Simulation summary

Task: estimate the DFT-HSE06 result for oxygen vacancy (V_O) in amorphous indium gallium oxide with In:Ga = 1:5 (mean over 10 sites with 1 In + 2 Ga around the O site) (remark: a learned potential made the glass; not checked against measurements; the RPA puts such levels lower in energy).
Answer: charge-state transition level (2+/0) under the CBM 0.39 eV and depth of the ε(+2/0) transition level below the CBM, after any downhill hop at each charge 0.05 eV

Task: estimate the DFT-r2SCAN result for O at an interstitial site in a-InGaZnO₄ (at a site where it rests at charge 0 as a peroxide ion, with O bonded to Ga at 1.87 Å, Zn at 2.24 Å, and O bonded to Zn at 2.02 Å, Zn at 2.17 Å, In at 2.31 Å) (remark: a learned potential made the glass; not checked against measurements, and a related check on crystals missed; the RPA puts such levels lower in energy; one site in one model; includes a lasting rearrangement of the glass).
Answer: charge-state transition level (0/2-) under the CBM 0.86 eV

Task: estimate the DFT-r2SCAN result for O interstitial in amorphous Ga-Zn-O (Ga:Zn = 1:1) (at a site where it rests at charge 0 as a peroxide ion, with O bonded to Ga at 1.92 Å, Ga at 1.93 Å, and O bonded to Zn at 2.04 Å, Zn at 2.13 Å) (remark: a learned potential made the glass; not checked against measurements, and a related check on crystals missed; a single hole may be bound too weakly; one site in one model; may include the glass's own relaxation; a lower form of another sort isn't counted).
Answer: charge-state transition level (0/-) under the CBM 0.94 eV and acceptor ionization energy (0/-) 0.67 eV

Q: What does HISS give for interstitial H in amorphous In-Ga-Zn oxide (In:Ga:Zn = 1:2:1) (171-atom sample no. 2) (remark: a learned potential made the glass; not checked against measurements)?
A: The +1/-1 charge-state transition level measured downward from the CBM (each charge at its preferred site, non-hydride configurations excluded at -1) is -0.50 eV and the +1/-1 transition level depth below the conduction band edge, from the global-minimum site of each charge state is -0.24 eV.

Task: estimate the HISS result for O interstitial in amorphous In-Zn-O (In:Zn = 1:1) (at a site where it rests at charge 0 as a peroxide ion, with O bonded to Zn at 1.99 Å, In at 2.13 Å, Zn at 2.46 Å, and O bonded to Zn at 1.94 Å, In at 2.42 Å) (remark: a learned potential made the glass; not checked against measurements, and a related check on crystals missed; a single hole may be bound too weakly; one site in one model; a lower form of another sort isn't counted).
Answer: charge-state transition level (0/-) under the CBM 0.98 eV and acceptor ionization energy (0/-) 1.78 eV

Q: What does HSE06 (relaxed in HSE06) give for one F atom replacing one O atom in amorphous In-Ga-Zn oxide (In:Ga:Zn atomic ratio 2:1:1) (at an O site originally bonded to Ga at 1.86 Å, Ga at 1.90 Å, In at 2.05 Å) (remark: a learned potential made the glass; not checked against measurements; one site in one model; one of its charges may have a lower form; includes a lasting rearrangement of the glass)?
A: The charge-state transition level (+/-) under the CBM is -0.29 eV.

Task: estimate the DD-PBE0 result for an interstitial O2 molecule in amorphous In-Ga oxide (In:Ga = 3:1) (mean over sites beside voids) (remark: a learned potential made the glass; not checked against measurements, and a related check on crystals missed).
Answer: charge-state transition level (0/2-) under the CBM 0.72 eV, charge-state transition level (0/-) under the CBM 0.91 eV and charge-state transition level (-/2-) under the CBM 0.55 eV

Task: estimate the DFT-HSE06 result for a Na interstitial (Naᵢ) in O3 W1 (#14) (remark: a lower state may be missing; a less sure level; the host's gap is unsure; this method missed its lab check).
Answer: donor ionization energy (+/0) 0.18 eV

Task: estimate the DFT-r2SCAN result for a-In-Si-Zn-O (In:Si:Zn = 3:1:2) containing an H_i defect (mean over sites) (remark: a learned potential made the glass; not checked against measurements; the RPA puts such levels lower in energy; some of its traps are shallow in r2SCAN, and may ionise in a larger cell).
Answer: charge-state transition level (+/-) under the CBM -0.75 eV and depth of the ε(+1/-1) transition level below the CBM, after any downhill hop at each charge -0.75 eV

Q: What does DFT-HSE06 give for a C interstitial (Cᵢ) in 2H-MoS₂ (remark: a lower state may be missing; a charge may not be stable; this method missed its lab check)?
A: The charge-state transition level (-/2-) under the CBM is 0.20 eV.

Q: What does HISS give for one N atom replacing one O atom in amorphous Ga-Zn oxide (Ga:Zn atomic ratio 5:1) (at an O site originally bonded to Ga at 1.84 Å, Ga at 1.88 Å, Ga at 1.90 Å) (remark: a learned potential made the glass; not checked against measurements, and a related check on crystals missed; one site in one model)?
A: The charge-state transition level (+/-) under the CBM is 2.26 eV and the charge-state transition level (+/-) referenced to the VBM is 2.18 eV.

Task: estimate the DFT-r2SCAN result for an interstitial O2 molecule in amorphous In-Ga-Zn oxide (In:Ga:Zn = 2:1:2) (at a site beside a void where it rests at charge 0 as a triplet O2 molecule, with O bonded to no metal, and O bonded to no metal) (remark: a learned potential made the glass; not checked against measurements, and a related check on crystals missed; one site in one model; includes a lasting rearrangement of the glass).
Answer: charge-state transition level (0/2-) under the CBM 0.44 eV and charge-state transition level (0/-) under the CBM 0.12 eV

Q: What does DFT-HSE06 give for B on Ba's site in rhombohedral BaTiO3 (R3m) (remark: not converged with the cell's size; the host's gap is unsure; this method missed its lab check)?
A: The donor ionization energy (+/0) is 0.73 eV.